Calculated properties

crystal  space group  system  functional  remark  result
RuCu2O5  C2/m  -  DFT-PBEsol  -  DOS near EF (about ±0.4 eV) 0.582 states/eV per atom
HgZnTe2  C222  neutral tellurium self-interstitial, 24 atoms per supercell  DFT-PBEsol  doubtful: the cell may not be fully relaxed  computed HOMO-LUMO gap 0.000 eV
Mg3In2Ga  -  (010) film, about 14 Å thick ({110} on the underlying tetragonal axes), with Pb for the outermost Ga  HISS  -  work function Φ 3.8 eV
Ca3SiO  Imma  platinum incorporated on the calcium sublattice (11-fold site), 1/18 substitution  DFT-r2SCAN  -  ΔE_sub 1.4 eV
BaSrTiRuO6  F-43m  -  r²SCAN+D3(BJ)-ATM  -  DOS near EF (about ±0.4 eV) 0.212 states/eV per atom; spin polarization near the Fermi level -97.36 %; largest single-site spin moment (m_max) 1.246 Bohr magnetons
ScZrN  P3m1  carbon incorporated on the nitrogen sublattice, 1/9 substitution  OFR2  doubtful: it includes the strain energy of another functional's geometry  ΔE_sub 2.2 eV
K4In3GaS8  P1  -  WC  doubtful: it includes the strain energy of another functional's geometry  ΔHf -1.0 eV atom⁻¹
BaSrAg2Sb2  P-3m1  -  DFT-HSE06  -  computed max. energy gap near EF 0.496 eV; computed HOMO-LUMO gap 0.496 eV
TiPd14Sn  P4/mmm  neutral vacancy on the palladium sublattice (site 1 of 5), 32 atoms per supercell  optPBE-vdW  -  DOS near EF (about ±0.4 eV) 1.031 states/eV per atom
RhCu4Zn5  P4/mmm  -  DFT-PBEsol  without LO-TO splitting  highest Γ-point phonon frequency 224 1/cm
Ga2MnWO8  Cmmm  -  MACE-MPA-0 (machine-learned potential)  -  atomic volume 11 Å³/atom
In2GeSTe2  I4mm  Br substituting for S, 1 in 5  HSE12s  -  DOS near EF (about ±0.4 eV) 0.295 states/eV per atom
Cu3AsS4  P-43m  tungsten incorporated on the arsenic sublattice, 1/4 substitution  r²SCAN+SOC  -  DOS near EF (about ±0.4 eV) 0.242 states/eV per atom
ZrS2Br2  P-1  -  r²SCAN+D3(BJ)  -  direction-averaged hole mass mh (harmonic mean) 1.665 m0
ZrMn4In  F-43m  niobium incorporated on the zirconium sublattice, 1/4 substitution  PBEsol+DMFT  -  maximum long-time d-shell magnetic moment in the paramagnetic phase 1.158 Bohr magnetons; largest instantaneous d-shell magnetic moment 2.317 Bohr magnetons
lithium niobate  Pm  fluorine incorporated on the oxygen sublattice (2-fold site), 1/18 substitution  DFT-r2SCAN  doubtful  total spin magnetic moment of the cell 0.444 Bohr magnetons; largest single-site spin moment (m_max) 0.072 Bohr magnetons
ZrIn2  I4_1/amd  (001) face, 13.6 Å thick  r²SCAN+SOC  -  work function Φ 3.9 eV
Y2PtSi  Amm2  (010) face, 5.9 Å thick  TASK  -  work function Φ 3.3 eV
TiTa5Al2C4  P3m1  silicon incorporated on the aluminum sublattice (next to 6 Al and 6 Ta), 1/8 substitution  r²SCAN+rVV10  -  ΔE_sub 0.4 eV
Ba4CaAg  P4/mmm  (110) face, 8.7 Å thick  DFT-r2SCAN  -  average nearest-neighbour interatomic distance 3.768 Å; distance between the top and bottom atomic planes of the slab 6.368 Å; separation of the closest pair of atoms 3.370 Å
In3Ga4Ge2  P-62m  -  DFT-r2SCAN  -  DOS near EF (about ±0.2 eV) 0.363 states/eV per atom
YScAuAg  -  (110)-cut slab, approximately 10 Å thick, with Cu on the outermost Ag sites  DFT (LDA)  -  work function Φ 2.9 eV
B2 PdCu  Pm-3m  -  r²SCAN+D3(BJ)  doubtful: the average over energy may be far from the value at the Fermi level itself, and can even change the other way  DOS near EF (about ±0.4 eV) 1.014 states/eV per atom
Ru5Ir6Co  Immm  -  PET-OMat-S (machine-learned potential)  -  lowest ω_opt(Γ) (< 0 if imaginary) 112.1 1/cm